{"formula": "half-Heusler DyNiSb(110) grown on cubic GaAs(110)", "xc": "r2SCAN+rVV10", "work of separation [J/m²]": 1.37, "shortest distance across [Å]": 2.39, "interface dipole [eV]": -0.946}
{"formula": "Im-3m Ta(110) on R-3m RbTmS2(10-14)", "xc": "r2SCAN+rVV10", "remark": "this method failed a lab check: work of separation", "work of separation [J/m²]": 1.27}
{"formula": "Os(0001) on La2SiO5(100) (X1 oxyorthosilicate structure)", "xc": "r2SCAN+rVV10", "remark": "this method failed a lab check: a work of adhesion's change between two substrates", "work of separation [J/m²]": 0.970, "work of adhesion (at most twice the metal's surface energy) [J/m²]": 0.973, "contact angle [degrees]": 137}
{"formula": "rhombohedral RbTmS₂(10-14) grown on orthorhombic V₂MoO₈(010)", "xc": "r2SCAN+rVV10", "work of separation [J/m²]": 1.04, "shortest distance across [Å]": 2.31, "interface dipole [eV]": -1.88}